{"formula": "a-InGaZnO4 cooled at a rate of 3 × 10¹² K/s", "case": "O atom (bonded to 2 Ga and 2 Zn; 3.45 Å from the defect) at interstitial H (charge -1; as a hydroxyl; nearest metals Ga at 2.6 Å, Ga at 2.6 Å, Zn at 3.1 Å, Zn at 3.1 Å and Zn at 3.2 Å)", "xc": "r2SCAN meta-GGA", "remark": "such values missed their lab check; a learned potential made the glass; metals trap two of the electrons, and in HSE06 such forms are almost never as stable as charge +1; includes a lasting rearrangement of the glass", "¹⁷O quadrupole coupling C_Q (eQV_zz/h) [MHz]": 2.83, "EFG asymmetry parameter η": 0.57}
{"formula": "decomposition of adsorbed SiCl3N(C(CH3)(NCH3))(CH3) to adsorbed SiCl2N(C(CH3)(NCH3))(CH3) and an adsorbed chlorine atom on the silicon-terminated (011) surface of IrSi (indexed with b < a < c)", "xc": "r2SCAN+rVV10//rev-vdW-DF2", "remark": "the same calculation in rev-vdW-DF2 missed its lab check; a lower, chelated state may have been missed; DFT didn't follow the whole path", "reaction barrier measured from the adsorbed reactant [eV]": 0.54}
{"formula": "second transition state in the aqueous cleavage of the Si-O bond of Si(OH)3-OAl(OH)2(H2O) (a cluster model of a silicate of Al) by water", "case": "3 further explicit waters, in pure water, associative path; at this point: 2 H transfers", "xc": "B3LYP-D4/C-PCM", "Si–O distance to the leaving group [Å]": 1.912, "modulus of the imaginary frequency ωi [cm-1]": 284}
{"formula": "alpha-quartz SiO2", "sg": "P3221", "case": "F on O's site next to a vacancy of Si, charge +1, atom: O with 2 O at 1.42 to 1.49 Å, part of the defect", "xc": "PBEsol ΔSCF on r2SCAN geometries", "remark": "such values missed their lab check; an unsure alignment; less sure, as charge may have moved towards the hole", "O 1s BE shift vs. pristine crystal [eV]": 3.18}
{"formula": "gas-phase dissociative electron attachment e⁻ + CoCp2 → CoCp⁻ + Cp", "xc": "ωB97M-V//ωB97X-D3(BJ)", "remark": "not checked against measurements; a ground state's spin is unsure; a structure keeps a stray imaginary mode", "reaction threshold energy from thermochemistry at 0 K [eV]": 2.86}
{"formula": "(La, Ge)-codoped ZrO2 in the antipolar Pbca structure (6.25% and 3.12% cation substitution, respectively, with compensating vacancies at 1.56% of O sites)", "case": "0 GPa, Zr29La2GeO63 quasirandom supercell, single configuration", "xc": "r2SCAN meta-GGA", "remark": "not checked against measurements", "relative energy with respect to the ferroelectric Pca2_1 phase [meV per formula unit]": -2.9}
{"formula": "aluminum–ruthenium neutral-atom pair in isolation", "case": "lowest state found, a positive value means Ru is the positive end of the dipole", "xc": "scalar-relativistic r2SCAN", "μ at 1.8 Å separation [D]": 0.74, "μ at 2 Å separation [D]": 1.01}
{"formula": "theta-copper dialuminide", "case": "Ir incorporated on the Al sublattice", "xc": "DFT (PBEsol)", "remark": "not checked against measurements", "algebraically smallest eigenvalue of Pij, the elastic dipole tensor (positive if the crystal expands) [eV]": -8.6, "median of the three elastic dipole tensor eigenvalues (positive when the crystal tends to expand) [eV]": -1.9, "largest principal value of the elastic dipole tensor (positive for lattice expansion) [eV]": -0.7}
{"formula": "hafnium dioxide (HfO2)", "sg": "P21/c", "case": "baddeleyite, a < b < c, β = 100°, uniaxial tensile stress along [101]", "xc": "r2SCAN meta-GGA", "σ_true at 1% tensile strain [GPa]": 2.51, "σ_true at 2.5% tensile strain [GPa]": 5.89, "σ_true at 3.8% tensile strain [GPa]": 7.92, "σ_true at 4.4% tensile strain [GPa]": 8.70, "σ_true at 5% tensile strain [GPa]": 9.28, "σ_true at 5.6% tensile strain [GPa]": 9.50}
{"formula": "amorphous 10:1:1 indium-gallium-zinc oxide", "case": "O atom (of a hydroxyl; neighbours In at 2.07 Å (which has 6 O), In at 2.26 Å (6 O); H at 0.984 Å; 0.98 Å from the defect) at interstitial H (charge +1; as a hydroxyl; nearest metals Ga at 2.4 Å, In at 2.6 Å, In at 2.9 Å, In at 3.1 Å and In at 3.3 Å)", "xc": "r2SCAN meta-GGA", "remark": "such values missed their lab check; a learned potential made the glass; includes a lasting rearrangement of the glass", "¹⁷O quadrupole coupling C_Q (eQV_zz/h) [MHz]": -5.27, "EFG asymmetry parameter η": 0.70}
{"formula": "cleavage of the Si–O bond by aqueous F⁻ in the Si(OH)3-OSiH3 cluster model of SiO2", "case": "4 additional explicit water molecules, 1 M etchant, associative mechanism", "xc": "r2SCAN-D4/SMD//B3LYP-D4", "remark": "this method missed its lab check; the change with temperature is unreliable", "log10 of the per-bond transition state theory rate in s⁻¹ at 80 °C in 1 M etchant": 4.3}
{"formula": "rutile stannic oxide", "sg": "P42/mnm", "case": "Sn vacancy next to a H interstitial, charge -3, atom: O with 2 Sn at 1.93 to 1.95 Å, 2.2 Å from the defect", "xc": "PBEsol ΔSCF on r2SCAN geometries", "remark": "such values missed their lab check", "O 1s BE shift vs. pristine crystal [eV]": -2.47}